DFT results

r²SCAN run on Zn₄O₃S in I-42m, No. 121 finished: net magnetic moment μ = 0.0 Bohr magnetons per atom
r2SCAN+rVV10 run on Ag₃TaS₄ in P-43m, No. 215 finished: net magnetic moment μ = 0.0 Bohr magnetons per atom
r²SCAN run on V₃Ga₂N in P4₁32, No. 213 finished: net magnetic moment μ = 0.0 Bohr magnetons per atom
r²SCAN run on Sr₂PtAgSn₂ in Pmc2₁, No. 26 finished: net magnetic moment μ = 0.0 Bohr magnetons per atom
r2SCAN+rVV10 run on Sr₂CdAs₂ in Cmc2₁, No. 36 finished: net magnetic moment μ = 0.0 Bohr magnetons per atom
r²SCAN run on C14 NbCo2 in P63/mmc finished: net magnetic moment μ = 1.3 Bohr magnetons per atom
r²SCAN run on Zr₃Ni₄Sb₄ in I-42m, No. 121 finished: net magnetic moment μ = 0.0 Bohr magnetons per atom
PBE0 run on Ba₃LaH₈ in Pm-3m, No. 221 finished: net magnetic moment μ = 0.0 Bohr magnetons per atom
r²SCAN run on Fe₂CoAl in F-43m, No. 216 finished: net magnetic moment μ = 1.5 Bohr magnetons per atom
r2SCAN+U+rVV10 run on Cu6CrO8 in Fm-3m finished: net magnetic moment μ = 0.0 Bohr magnetons per atom
HSE06+D3 run on Sr₂(O₂)F₂ in C2/m, No. 12 finished: net magnetic moment μ = 0.0 Bohr magnetons per atom
r²SCAN run on ZrMoO₅ in C2/c, No. 15 finished: net magnetic moment μ = 0.0 Bohr magnetons per atom
r²SCAN run on Mg₃BiSb in P3m1, No. 156 finished: net magnetic moment μ = 0.0 Bohr magnetons per atom
r²SCAN run on GdFe2B2 in I4/mmm finished: net magnetic moment μ = 0.8 Bohr magnetons per atom
r²SCAN run on potassium bromide (KBr) in Pm-3m, No. 221 finished: net magnetic moment μ = 0.0 Bohr magnetons per atom
r2SCAN+rVV10 run on antiperovskite Sr₃SnO in Pm-3m, No. 221 finished: net magnetic moment μ = 0.0 Bohr magnetons per atom